DFT results

crystal; symmetry; system; theory; remark; result
WSSe; P3m1; sheet, 4 layers; HSE03; doubtful; ionization potential 3.38 eV
CoNiSi4; R-3m; (11-20) surface, 5.7 Å film; DFT (r2SCAN); doubtful: it includes the strain energy of another functional's geometry; surface energy 1.82 J/m²